Simulation summary

Crystal  Space group  Case  Functional  Remark  Ionization potential [eV]
Al5P2Sb3  R3m  (11-20) surface, 4.2 Å film  DFT (LDA)  -  5.68
anatase-type ZrO2(110) surface  -  slab thickness = 5.7 Å  DFT-PBEsol  -  6.70
TlHgCl3(010) surface  Pnma  slab thickness = 6.4 Å  DFT-PBEsol  -  6.85
ZnAlPS(11-20) surface  R3m  slab thickness = 17.2 Å  r2SCAN+D3(BJ)-ATM  -  6.05
W3S4Te2  Cm  freestanding sheet, 1-layer slab  r2SCAN+D3(BJ)  doubtful  4.78
La2ZnCrO6  R-3  (11-20) surface, 8.3 Å film  DFT-r2SCAN  -  4.97
Rb2AuCuTe2  -  (100) film, about 8 Å thick (on the ordered crystal's own axes), with Tl for the outermost Rb  HISS  -  5.43
LiCdInSe3(010) surface  Cm  slab thickness = 6.3 Å  DFT-r2SCAN  -  5.99